DFT results

r²SCAN gives L10 AuPd a crystal density of 15.53 g/cm^3 and an avg. NN distance r$_{NN}$ of 2.835 Å.

r²SCAN predicts that the lutetium niobium oxide LuNbO$_{4}$ in P2/c, monoclinic has a crystal density of 7.766 g/cm^3, an avg. NN distance r$_{NN}$ of 1.961 Å, a lattice parameter along the a axis of 5.057 Å, a cell parameter along the b axis of 5.362 Å, a lattice parameter c of 5.257 Å and a β (conventional cell) of 95.28 °.

PBEsol predicts that hexagonal U$_{3}$O$_{8}$ (started as P-62m) has a crystal density of 8.564 g/cm^3, an avg. NN distance r$_{NN}$ of 2.105 Å, a lattice parameter along the a axis of 6.761 Å, a lattice parameter c of 4.124 Å and a closest interatomic contact involving uranium of 2.063 Å. As measured, U3O8 (α, Amm2) has a density of 8.3 g/cm³ (theoretical density).

PBEsol predicts that FeRh2Zn in P4/mmm has a crystal density of 10.38 g/cm^3, an avg. NN distance r$_{NN}$ of 2.561 Å, a lattice parameter along the a axis of 2.975 Å, a lattice parameter c of 5.910 Å and an average distance from the Zn site to its 14 nearest neighbors of 2.752 Å.

PBEsol gives the indium aluminum oxide In$_{3}$AlO in Pm-3m, cubic a crystal density of 6.140 g/cm^3, an avg. NN distance r$_{NN}$ of 2.553 Å, a lattice parameter along the a axis of 4.714 Å and an average distance from the In site to its 2 nearest neighbors of 2.357 Å.

r²SCAN predicts that intermetallic Sc$_{4}$Ni$_{3}$In in R-3m, rhombohedral has a crystal density of 5.657 g/cm^3, an avg. NN distance r$_{NN}$ of 2.705 Å, a lattice parameter along the a axis of 4.608 Å, a lattice parameter c of 22.55 Å and a mean first-shell distance at the Ni site of 2.950 Å.

PBEsol gives the zirconium niobium tantalum silicide Zr$_{3}$NbTa$_{6}$Si$_{8}$ in P1, triclinic a crystal density of 9.636 g/cm^3, an avg. NN distance r$_{NN}$ of 2.544 Å, a lattice parameter along the a axis of 6.638 Å, a cell parameter along the b axis of 6.789 Å, a lattice parameter c of 6.795 Å and an average distance from the Nb site to its 7 nearest neighbors of 2.787 Å.

r²SCAN predicts that FeOF in P4$_{1}$2$_{1}$2, tetragonal (remark: not the ground state) has a crystal density of 4.409 g/cm^3, an avg. NN distance r$_{NN}$ of 1.938 Å, a lattice parameter along the a axis of 4.794 Å, a lattice parameter c of 5.955 Å and an average distance from the Fe site to its 6 nearest neighbors of 2.027 Å. When FeOF (rutile, P42/mnm) is measured, the density is 4.53 g/cm³ (directly observed density).

r²SCAN predicts that Cd$_{2}$Sn$_{2}$Se$_{3}$Te in C2/m, monoclinic has a crystal density of 6.504 g/cm^3, an avg. NN distance r$_{NN}$ of 2.876 Å, a lattice parameter along the a axis of 13.89 Å, a cell parameter along the b axis of 4.243 Å, a lattice parameter c of 7.285 Å and a β (conventional cell) of 100.6 °.

r²SCAN gives intermetallic Fe$_{7}$Co in I4/mmm, tetragonal a crystal density of 8.056 g/cm^3, an avg. NN distance r$_{NN}$ of 2.459 Å, a lattice parameter along the a axis of 4.030 Å, a lattice parameter c of 11.42 Å and an average distance from the Co site to its 8 nearest neighbors of 2.457 Å.

r²SCAN predicts that the tin lead silicide SnPb$_{14}$Si in R3m, rhombohedral has a crystal density of 7.895 g/cm^3, an avg. NN distance r$_{NN}$ of 2.932 Å, a lattice parameter along the a axis of 4.826 Å, a lattice parameter c of 95.34 Å and an average distance from the Pb site to its 4 nearest neighbors of 2.977 Å.

r²SCAN predicts that the hafnium nitride Hf$_{4}$N$_{3}$ in C2/m, monoclinic has a crystal density of 13.58 g/cm^3, an avg. NN distance r$_{NN}$ of 2.220 Å, a lattice parameter along the a axis of 10.66 Å, a cell parameter along the b axis of 3.203 Å, a lattice parameter c of 5.517 Å and a β (conventional cell) of 100.9 °.

PBEsol gives intermetallic NbCo$_{8}$ in I4/mmm, tetragonal a crystal density of 9.467 g/cm^3, an avg. NN distance r$_{NN}$ of 2.401 Å, a lattice parameter along the a axis of 7.503 Å, a lattice parameter c of 3.517 Å and an average distance from the Co site to its 12 nearest neighbors of 2.490 Å.

PBEsol gives TiCoPtAl in F-43m (-2.4% uniaxial strain along [001]) a crystal density of 10.05 g/cm^3, an avg. NN distance r$_{NN}$ of 2.604 Å, a smallest first-neighbour distance of titanium of 2.604 Å, a longest Ti bond length in the first coordination shell of 2.604 Å and a mean transverse strain ε$_{trans}$ of 1.097 %.

r²SCAN predicts that the platinum indium germanide Pt$_{6}$InGe in Fmmm, orthorhombic has a crystal density of 17.80 g/cm^3, an avg. NN distance r$_{NN}$ of 2.794 Å, a lattice parameter along the a axis of 5.695 Å, a cell parameter along the b axis of 7.756 Å, a lattice parameter c of 11.47 Å and an average distance from the Pt site to its 10 nearest neighbors of 2.811 Å.

r2SCAN+D3(BJ) predicts that rocksalt HgS has a crystal density of 9.310 g/cm^3, an avg. NN distance r$_{NN}$ of 2.748 Å, a lattice parameter along the a axis of 5.496 Å and a closest interatomic contact involving mercury of 2.748 Å. Measurements on HgS (phase not stated) find a density of 7.73 g/cm³.